DFT results

Mo_Fe in FeLa2LiO6 (R-3) (sublattice concentration 1/4) was studied in r2SCAN (remark: not the ground state), where its a-axis length equals 5.482 Å, its unit-cell parameter c equals 13.22 Å, its average bond length at the dopant site (6 nearest neighbors) equals 1.906 Å and its ΔV_atom/V_atom equals 2.243 %.
Co5Cu2Ru (P-6m2) was studied in HSE06, where its mean density of states in a window of roughly ±0.4 eV centred on EF equals 0.454 states/eV per atom, its spin polarization around the Fermi energy equals -42.34 % and its maximum local spin moment equals 2.080 Bohr magnetons.
Cd2Hg2S5Zn (I-4m2) was studied in PBEsol, where its formation enthalpy equals -0.49 eV per atom.
Within N12-SX, Al11InP2Sb10 (Amm2) is found to have a computed bandgap of 1.50 eV.
Within LDA, Hf2Mn3Nb (P4/mmm) is found to have a mean density of states in a window of roughly ±0.4 eV centred on EF of 1.014 states/eV per atom, a spin polarization around the Fermi energy of -26.76 % and a maximum local spin moment of 1.223 Bohr magnetons.
S_Cl (site 1 of 2) in Cl5FRb2Re (I4mm) (sublattice concentration 1/20) was studied in B3LYP, where its computed max. energy gap near EF equals 2.217 eV, its computed E_gap (HOMO-LUMO) equals 2.217 eV, its cell spin magnetic moment equals 9 Bohr magnetons and its maximum local spin moment equals 1.625 Bohr magnetons.
O_i⁰ in P2S6Th (P42/m) (36 atoms per supercell, pure elements as reference) was studied in SOGGA (remark: doubtful: it includes the strain energy of another functional's geometry), where its defect formation energy equals -2.49 eV.
Within HSE06, Sc_Ir in CsCl-type AlIr (sublattice concentration 1/16) is found to have a substitution energy of 2.44 eV.